Calculated properties

Within HSE06, the (100) BeZnS2 surface (space group No. 33) (9.3 Å film) is found to have a mean distance to the nearest neighbour of 2.108 Å, a distance between the film's outermost nuclei of 7.691 Å and a shortest distance between two atoms of 1.965 Å.
Within PBEsol, F substituting for N (site 4 of 4) in HfZr7N8 (space group C2/m) (1 in 24) is found to have a substitution energy of 0.51 eV.
MnRu2As (space group No. 123) was studied in r2SCAN, where its density of states within about 0.4 eV of the Fermi level equals 0.518 states/eV per atom, its spin polarisation near the Fermi level equals 65.75 % and its largest spin moment on one atom equals 3.630 μB.
the (100) La3Fe2B2N3 surface (space group No. 139) (3.6 Å film) was studied in r2SCAN+rVV10, where its surface energy equals 1.55 J/m2.
Within HSE06, zircon-type gadolinium vanadate is found to have a calculated widest gap near the Fermi level of 4.551 eV, a calculated gap between filled and empty levels of 4.551 eV and a largest spin moment on one atom of 6.949 μB.
Within r2SCAN, substitutional gallium on the tin site (Ga_Sn) (site 2 of 2) in Ca9Sn3O2 (space group No. 164) (1 in 6) is found to have a lattice constant a of 6.889 Å, a lattice constant c of 8.445 Å, a mean distance from the doped site to its 12 nearest neighbours of 3.435 Å and a change in volume per atom of -0.501 %.
Within SevenNet-l3i5 (machine-learned potential), Au8Zn2Sn (space group No. 12) is found to have a shear modulus (Hill average) of 4.99 GPa, a Young's modulus (Hill average) of 14.71 GPa, a Poisson's ratio (Hill average) of 0.473, a longitudinal speed of sound in a polycrystal of 2.528 km/s, a transverse speed of sound in a polycrystal of 0.573 km/s and an elastic Debye temperature of 74.22 K.
zincblende magnesium sulphide was studied in PBEsol, where its shear modulus (Hill average) equals 18.35 GPa, its Young's modulus (Hill average) equals 49.84 GPa, its elastic constant C11 equals 71.43 GPa, its elastic constant C12 equals 52.03 GPa, its elastic constant C44 equals 28.08 GPa and its Poisson's ratio (Hill average) equals 0.358.
Within r2SCAN, the (010) Rb2PdO2 surface (space group No. 71) (6.1 Å film) is found to have a surface energy of 0.57 J/m2.
Fe4CoGa (space group No. 123) was studied in PBEsol (remark: without LO-TO splitting), where its highest zone-center phonon frequency equals 293 cm-1.
Within r2SCAN, the (001) K2VBr6 surface (space group No. 12) (5.9 Å film) is found to have a net magnetic moment of 0.11 μB/atom.
Within LDA, Pb6S2SeTe3 (space group No. 12) (remark: doubtful: it includes the strain energy of another functional's geometry) is found to have a formation energy of -0.45 eV/atom.
A neutral oxygen vacancy (V_O) (next to 1 Zr) in La6ZrO12 (space group No. 148) (38-atom cell) was studied in r2SCAN+rVV10, where its density of states within about 0.4 eV of the Fermi level equals 0.862 states/eV per atom.
Within PBEsol, a neutral zinc vacancy (V_Zn) (site 3 of 3) in Zn6S5Se (space group No. 157) (36-atom cell) is found to have a calculated widest gap near the Fermi level of 2.050 eV and a calculated gap between filled and empty levels of 0.000 eV.
Within TM, the (010) ScWN3 surface (space group No. 11) (5.2 Å film) is found to have an ionization energy of 4.24 eV.
the (11-20) SrAu2Cu surface (space group No. 166) (11.1 Å film) was studied in MS-PBEl, where its density of states within about 0.2 eV of the Fermi level equals 0.304 states/eV per atom.
Within r2SCAN, Ir3B2 (space group Fdd2) is found to have a lattice constant a of 10.11 Å, a lattice constant b of 12.09 Å and a lattice constant c of 3.887 Å.
A neutral iridium vacancy (V_Ir) (site 4 of 5) in ScHf3Ir12 (space group No. 123) (32-atom cell) was studied in r2SCAN+D3(BJ)-ATM, where its density of states within about 0.4 eV of the Fermi level equals 0.781 states/eV per atom.
Ca4NiS6 (space group R-3c) was studied in PBEsol (remark: doubtful: the gap is so narrow that the bands may be inverted), where its hole mass (harmonic mean over directions) equals 0.605 m_e.
Within SevenNet-0 (machine-learned potential), Zr2MoB6 (space group No. 191) is found to have a formation energy of -0.82 eV/atom.
Within PBEsol, substitutional antimony on the tin site (Sb_Sn) in YScPd4Sn2 (space group No. 166) (1 in 8) is found to have a density of states within about 0.4 eV of the Fermi level of 0.481 states/eV per atom.
the (100) SmPt2Ge2 surface (space group No. 129) (4.3 Å film) was studied in PBEsol, where its surface energy equals 1.13 J/m2.
YMnC2 (space group No. 194) was studied in r2SCAN+rVV10, where its density of states within about 0.4 eV of the Fermi level equals 0.332 states/eV per atom, its spin polarisation near the Fermi level equals 10.14 % and its largest spin moment on one atom equals 2.935 μB.
the (010) ZrVS4 surface (space group No. 7) (18.1 Å film) was studied in HSE06, where its calculated band gap equals 0.50 eV.
Substitutional cadmium on the vanadium site (Cd_V) in monoclinic lanthanum vanadate (1 in 4) was studied in PBEsol, where its substitution energy equals 11.35 eV.
Substitutional iron on the chromium site (Fe_Cr) in MgCrF6 (space group No. 148) (1 in 4) was studied in r2SCAN, where its lattice constant a equals 5.016 Å, its lattice constant c equals 13.22 Å, its mean distance from the doped site to its 6 nearest neighbours equals 1.850 Å and its change in volume per atom equals -0.126 %.
A neutral Mg-on-Au antisite in CaMg2Au2 (space group P4/mmm) (30-atom cell) was studied in r2SCAN, where its mean outward shift of the defect site's first shell of neighbours equals 0.079 Å and its largest shift of a host atom equals 0.134 Å.
Substitutional platinum on the gold site (Pt_Au) in Hf3Co2Au3 (space group No. 189) (1 in 9) was studied in r2SCAN, where its lattice constant a equals 6.959 Å, its lattice constant c equals 3.183 Å, its mean distance from the doped site to its 12 nearest neighbours equals 2.911 Å and its change in volume per atom equals -0.636 %.
Within r2SCAN, the (0001) Fe3Ni surface (space group No. 166) (4.0 Å film) is found to have a surface energy of 2.64 J/m2.
the (11-20) Pb2CdSnSe4 surface (space group No. 160) (4.2 Å film) was studied in HSE06, where its calculated smallest direct gap equals 2.248 eV.
Substitutional indium on the titanium site (In_Ti) in W2TiMoTe8 (space group No. 25) (1 in 4) was studied in r2SCAN+rVV10, where its lattice constant a equals 3.582 Å, its lattice constant b equals 14.12 Å, its lattice constant c equals 6.265 Å, its mean distance from the doped site to its 6 nearest neighbours equals 2.932 Å and its change in volume per atom equals 1.370 %.
A neutral Hf vacancy (next to 3 S) in Hf3S3Se2Te (space group P3m1) (36-atom cell, from the pure elements) was studied in mBEEF (remark: doubtful: it includes the strain energy of another functional's geometry), where its formation energy equals 4.39 eV.